scalar-relativistic CCSD(T) predicts that an isolated Ti⁰–Kr⁰ atom pair (lowest-lying state found, measured from the free-atom dissociation limit) (remark: not checked against measurements) has an interaction potential at an internuclear distance of 2.6 Å of 0.610 eV, an interaction potential at an internuclear distance of 2.8 Å of 0.404 eV and an interaction potential at an internuclear distance of 3 Å of 0.269 eV.
r²SCAN+rVV10 predicts that a free-standing (001) film of 12 cation layers cut from polar orthorhombic (Pca21) Hf0.5Zr0.5O2 (polar axis c, Hf and Zr in alternate planes, with 1 × (F⁻ added on the positive face and O replaced by F on the negative face) per 26 Å² cell) (remark: not checked against measurements) has an avg. cation Bader charge, cation layer no. 1 from positive polar face of 2.64 e, an avg. cation Bader charge, cation layer no. 2 from positive polar face of 2.67 e, an avg. cation Bader charge, cation layer no. 3 from positive polar face of 2.67 e, an avg. cation Bader charge, cation layer no. 4 from positive polar face of 2.67 e, an avg. cation Bader charge, cation layer no. 5 from positive polar face of 2.67 e and an avg. cation Bader charge, cation layer no. 6 from positive polar face of 2.67 e.
transition-state theory on ωB97M-V//r²SCAN+rVV10 gives the reaction O-H* + Si(nPr)Cl3 → O-Si(nPr)Cl2* + HCl (Si(nPr)Cl3 = trichloro(propyl)silane) on amorphous SiO2 with 4.1 OH per nm² (1.45 nm² cell, gas at 10 Pa) (remark: r2SCAN+rVV10 missed its lab check on sticking probabilities; one patch of a glass that a learned potential made; the slab has a lower form) a log10 of net reaction events per site per second at 150 °C, disregarding competing reactions of -8.6, a log10 of net reaction events per site per second at 250 °C, disregarding competing reactions of -7.4, a log10 of net reaction events per site per second at 350 °C, disregarding competing reactions of -6.6 and a log10 of net reaction events per site per second at 450 °C, disregarding competing reactions of -6.0.
r²SCAN with semicore states gives an O atom (bonded to 2 In and 2 Ga at 1.86 to 2.50 Å) in a-InGaZnO<sub>4</sub> (cooling rate 270 K/ps) (non-defective cell, melt-quench realization 2) (remark: such values missed their lab check; a learned potential made the glass) a NQCC C_Q for ¹⁷O of 3.64 MHz.